According to r²SCAN + spin-orbit coupling + Boltzmann transport with a constant mean free path, Nb7B4C4 (Immm) (r2SCAN structure, axes a < b < c) (remark: the same calculation in r2SCAN missed its lab check; so anisotropic that a polycrystal's value can lie far from the mean) has a Hall carrier density at 295 K from the absolute value of the average Hall coefficient of 1.15 ×10²² cm⁻³ and a Hall mobility at 295 K divided by the mean free path in nm of 2.66 cm² V⁻¹ s⁻¹. According to HSE06 on r²SCAN geometries, an O atom (bonded to 1 In and 3 Zn; 3.92 Å from the defect) at interstitial H (charge +1; as a hydroxyl; nearest metals Zn at 2.3 Å, Zn at 2.5 Å, Zn at 2.5 Å, Zn at 2.5 Å and In at 2.6 Å) in amorphous indium zinc oxide with an atomic In:Zn ratio of 1:3 (remark: such values missed their lab check; a learned potential made the glass) has an oxygen-17 quadrupolar coupling C_Q of -2.88 MHz. At the detailed balance with unit sticking on RPBE//rev-vdW-DF2 level, Al(EtCp)Cl2 adsorbed on Al-terminated NiAl(100) (remark: the same calculation in rev-vdW-DF2 missed its lab check on binding energies; an adsorbate's ring lies on the surface, and has nearly left its metal) shows a log10 of the desorption rate constant in s⁻¹ at 200 °C of 1.3, a log10 of the desorption rate constant in s⁻¹ at 300 °C of 4.3 and a log10 of the desorption rate constant in s⁻¹ at 400 °C of 6.4. According to r2SCAN meta-GGA, an O atom (bonded to 2 In and 1 Zn; to 2 In and 2 Zn without the defect; 2.39 Å from the defect) at an O vacancy with one H 4.2 Å away (charge -1; as H on metal; the missing O was bonded to 2 In and 1 Zn; the metals nearest to the vacant site are In at 1.6 Å, In at 1.8 Å, Zn at 2.2 Å, Zn at 2.6 Å and In at 3.4 Å) in reduced-density amorphous InGaZnO4 (ρ = 5.24 g cm⁻³) (remark: such values missed their lab check; a learned potential made the glass; metals trap two of the electrons, and in HSE06 such forms are almost never as stable as charge +1) has an oxygen-17 quadrupolar coupling C_Q of 3.57 MHz and an EFG asymmetry parameter η of 0.43.